DFT results

When Ta2WB6 (R-3m) (under uniaxial strain of -1% in the [11-20] direction) is calculated with WC, the DOS within ~0.2 eV of E_F is 0.356 states/eV per atom.
When Gd3Sn7 (Cmmm) is calculated with DFT-PBEsol, the DOS within ~0.2 eV of E_F is 0.478 states/eV per atom, the spin polarization P close to the Fermi level is -25.61 %, the Voigt–Reuss–Hill shear modulus is 37.64 GPa, the E_Hill is 94.39 GPa, the maximum site-projected spin moment is 7.008 μ_B and the polycrystalline Poisson's ratio ν (Hill average) is 0.254.
When Pd4Cu2InGa (I4/mmm) is calculated with DFT-PBEsol, the DOS within ~0.2 eV of E_F is 0.207 states/eV per atom.
We ran DFT-PBEsol on CuSbAs2 (I-42d) (biaxially strained by -1.5% in the (001) plane) and found that its DOS within ~0.2 eV of E_F is 0.176 states/eV per atom, its E(ε) − E(0) is 2.856 meV per atom and its mean in-plane stress (negative in compression) is -1.263 GPa.
When Ni6AgAl2 (Fmmm) is calculated with HSE12s, the DOS within ~0.2 eV of E_F is 0.445 states/eV per atom.
When MoReTe4 (P-6m2) is calculated with DFT-r2SCAN (remark: doubtful: the average over energy may be far from the value at the Fermi level itself, and can even change the other way), the DOS within ~0.2 eV of E_F is 0.315 states/eV per atom.
We ran vdW-DF-cx on CaCuO2 (Cmmm) and found that its DOS within ~0.2 eV of E_F is 0.269 states/eV per atom.
We ran rev-vdW-DF2 on TiMoReTe6 (Cm) and found that its DOS within ~0.2 eV of E_F is 0.326 states/eV per atom.
When MnPtNiSn (F-43m) (at 4 gigapascals) is calculated with DFT (LDA), the DOS within ~0.2 eV of E_F is 0.626 states/eV per atom, the Fermi velocity averaged over the Fermi surface is 4.717 10⁵ m/s, the spin polarization P close to the Fermi level is -28.89 % and the maximum site-projected spin moment is 3.419 μ_B.
When tungsten dioxide (WO2) (C2/c) is calculated with rMS-RPBEl, the DOS within ~0.2 eV of E_F is 0.328 states/eV per atom.
When Sn4GeSiC2 (Pm) (under uniaxial strain of +4.5% in the [100] direction) is calculated with DFT-HSE06, the DOS within ~0.2 eV of E_F is 0.149 states/eV per atom.
When In2SbAl2P5 (I-4m2) (constrained to the In2GaAl2P5 lattice) is calculated with r²SCAN+SOC, the DOS within ~0.2 eV of E_F is 0.223 states/eV per atom.
We ran DFT-r2SCAN on PtTiGeSi (P4mm) and found that its DOS within ~0.2 eV of E_F is 0.658 states/eV per atom and its Fermi velocity averaged over the Fermi surface is 4.346 10⁵ m/s.
We ran DFT-HSE06 on FeIrNiGa (F-43m) and found that its DOS within ~0.2 eV of E_F is 0.500 states/eV per atom, its spin polarization P close to the Fermi level is -52.43 % and its maximum site-projected spin moment is 3.632 μ_B.
We ran MS1 on In5NAs2Sb2 (R3m) and found that its DOS within ~0.2 eV of E_F is 0.143 states/eV per atom.
When NbRu2Al3 (P4/mmm) (+3.38% shear strain between [001] and [100]) is calculated with DFT-PBEsol, the DOS within ~0.2 eV of E_F is 0.741 states/eV per atom, the E(ε) − E(0) is 6.309 meV per atom and the shearing stress is 4.215 GPa.